formula	space group	case	method	remark	result
hydroxylated monoclinic HfO₂ (1̄11) with terminal and bridging OH densities of 2.3 and 2.3 nm⁻² respectively	-	reaction O-H* + GeF4 → O-GeF3* + HF (first ligand exchange), simulation box cross-sectional area: 1.31 nm2	r2SCAN+rVV10	-	zero-point correction to the transition-state energy (relative to the separated reactants) 0.03 eV; zero-point correction to the reaction energy (from the separated reactants to the separated products) -0.04 eV
Ru(0001)-(2×2) with 0.25 ML of O in hcp sites	-	Cl atom (bonded to Si; one of 2 alike) of intact adsorbed SiMeCl3, θ = 0.99 nm⁻²	r2SCAN on r2SCAN+rVV10 geometries	at best metastable, as a reacted form is lower; the hole is probably overscreened in this small cell; a charge-transfer final state, so the main line may lie higher	Bader charge of Cl (with the core hole, counting its charge) -0.09 e; adsorbate's gain of Bader electrons with the core hole (which overstates the charge transfer) 0.52
amorphous Ga2O3	-	Ga atom (bonded to 5 O at 1.86 to 2.01 Å), defect-free, quenched sample 8	r2SCAN	such values missed their lab check; a learned potential made the glass	quadrupole coupling C_Q of ⁷¹Ga 10.7 MHz; field-gradient asymmetry η 0.26
cyclo[C(CH₃)(SiCl₃)CHCHCHCH] on ZrSi₂(021) with Si termination (cell axes ordered c < a < b)	-	-	r2SCAN+rVV10//rev-vdW-DF2	the same calculation in rev-vdW-DF2 missed its lab check on binding energies	harmonic free energy of adsorption at 10 Pa (200 °C) 0.19 eV; harmonic free energy of adsorption at 10 Pa (300 °C) 0.49 eV; harmonic free energy of adsorption at 10 Pa (400 °C) 0.79 eV
Y₃Al₅O₁₂ garnet	-	substitutional Pb impurity at the Al site, Wyckoff 16a site, 6-fold coordinated by O, mean neighbour distance 1.92 Å	r2SCAN with HSE06 band edges	this method missed its lab check on levels	zero phonon line (hole capture at charge -1) 3.64 eV; relaxation energy (hole capture at charge -1) 1.17 eV; mean phonon energy (hole capture at charge -1) 64 meV; lower bound on the Huang Rhys factor (hole capture at charge -1) 18.4; classical barrier to nonradiative capture (hole capture at charge -1) 1.30 eV; emission width at 300 K (hole capture at charge -1) 0.70 eV
shorted MIM capacitor with a wurtzite Al₀.₆₇Sc₀.₃₃N(0001) dielectric and Pd(001) electrodes	-	8 cation monolayers, chemically ordered with zigzag rows of the minor cation, single-domain state, abrupt contacts to fcc Pd strained onto the film	TASK on r2SCAN+rVV10 geometries	the same calculation in r2SCAN+rVV10 missed its lab check; the electrode is strained by up to 6.7%; an electrode reconstructed; includes any change in the interface's bonding	change in the electron barrier on polarization switching (pointing away from the electrode minus toward it) 0.63 eV
diamond-cubic Ge	Fd3̄m, no. 227	complex of Si on a lattice site and O in an interstitial position, most stable geometry for each charge state	r2SCAN	-	relaxation volume (charge 0) 11.1 Å³; slope of the formation energy with tensile biaxial strain in the (001) plane (charge 0, minimum over orientations) -68 meV/%; slope of the formation energy with tensile biaxial strain in the (001) plane (charge 0, maximum over orientations) -63 meV/%; slope of the formation energy with tensile strain under uniaxial stress along [110] (charge 0, minimum over orientations) -78 meV/%; slope of the formation energy with tensile strain under uniaxial stress along [110] (charge 0, maximum over orientations) 10 meV/%
gas-phase reaction MoCl₂I₂ + HI → MoClI₃ + HCl	-	-	transition-state theory with Eckart tunneling on ωB97M-V//ωB97X-D3(BJ)	this method missed its lab check on rates; part of the path wasn't followed, so the barrier may be higher	log10 of the rate constant in cm³ molecule⁻¹ s⁻¹ (100 °C, high-pressure limit) -20.5; log10 of the rate constant in cm³ molecule⁻¹ s⁻¹ (200 °C, high-pressure limit) -19.0; log10 of the rate constant in cm³ molecule⁻¹ s⁻¹ (300 °C, high-pressure limit) -18.0; log10 of the rate constant in cm³ molecule⁻¹ s⁻¹ (400 °C, high-pressure limit) -17.3
HfSSe (S-Hf-Se from the top) on SnS₂ halfway between AbC AcB and AbC BaC stacking	-	stacking order: bottom → top, anions: uppercase, in-plane lattices: strained to match	rev-vdW-DF2	not checked against measurements; sensitive to the choice of valence shells	energy relative to AbC AcB stacking 10.95 meV per unit cell; interlayer spacing between the facing atomic planes 3.142 Å
the reaction CH3CH2OH* + Cl* → CH3CH2O* + HCl* on Mo(110) precovered with 8.0 Cl per nm²	-	1.12 nm² cell	rev-vdW-DF2	the barrier may be too high, as the path starts above the reactants' lowest state; the layer rearranges into a higher form than its reference, and a lower one may exist	O-H distance in the transition state (breaking bond) 1.28 Å; H-Cl distance in the transition state (forming bond) 1.51 Å; magnitude of the transition state's imaginary frequency (rigid slab) 472 cm-1; net Bader charge on the adsorbate in the transition state -0.62 e; zero-point correction to the forward barrier -0.15 eV
Q³ α-cristobalite SiO₂(101) surface (4.9 SiOH nm⁻²)	-	band of the Si-O stretch of O bonded to Hf and Si (mixed with the Hf-O stretch of O bonded to Hf and Si; one mode per cell) at the reacting site after the step Hf-O-H* + TiCl4 → Hf-O-TiCl3* + HCl (earlier: HfCl4 binds at O-H and loses Cl as HCl, then H2O replaces the grafted group's Cl with OH, releasing HCl (three times)), computational cell 1.6 nm² in area	rev-vdW-DF2	the product may have lower forms	mean length of the stretching bonds 1.633 Å
substitutional Al on a Mo site at the tetragonal MoSi₂(110)/bilayer-graphene coincidence interface	-	0.71 nm² per solute atom, 4:13 coincidence of surface unit cells, 13.9° in-plane rotation, strain in graphene of 2.1% and 1.8%	RPBE+D4	not checked against measurements; an idealized interface, with no sites tried inside the graphene	segregation energy from a substitutional site in bulk MoSi2 (negative if bound) (most stable site) -2.85 eV